Formula	Symmetry	System	Method	Work function [eV]
CuAg$_{5}$	-	(010)-oriented slab, ~8 Å slab cut parallel to {11-20} of the hexagonal parent structure, with Au occupying the outermost Ag sites	BEEF-vdW	5.03
GaAuZr$_{4}$ (101)	P4/mcc, no. 124	8.4 Å thin film	r2SCAN meta-GGA	3.63